Calculated properties

| compound | space group | system | method | remark | result |
|---|---|---|---|---|---|
| In$_2$AlSb$_3$ | #119 | Cu interstitial defect (Cu$_{i}$) | a hydrogen-like model (on r2SCAN+rVV10's band mass) | a hydrogen-like estimate | donor ionization energy 0.00 eV; trap depth of the deepest defect level, relative to the nearest band edge 0.00 eV |
| KFeP | #129 | - | r2SCAN+rVV10 | - | volume 26 A^3/atom |
| VWO$_4$(1 1 1) surface | #60 | - | DFT (r2SCAN) | - | γ$_{surf}$ 1.4 J m-2 |
| Sc$_3$Zr$_2$Si$_3$(10-10) surface | #193 | - | DFT (r2SCAN) | - | γ$_{surf}$ 1.7 J m-2 |
| As$_2$SeS$_2$ | #14 | - | r2SCAN+rVV10 | - | shear modulus of elasticity 15 GPa; modulus of elasticity 36 GPa |
| GeV$_4$Se$_8$ | #119 | - | r2SCANh | - | computed band-gap energy 0.3 eV |
| BeSe | P63/mmc | (21-30) surface | DFT (r2SCAN) | perhaps lowered by a distortion | γ$_{surf}$ 0.2 J m-2 |
| Y$_2$ZnGa$_3$ | #156 | - | DFT (r2SCAN) | - | mass per unit volume 6.21 g/cm3; energy relative to competing phases 35 meV per atom; cohesive energy E$_c$ 3.73 eV/atom; DOS at E$_F$ 0.47 per eV per atom |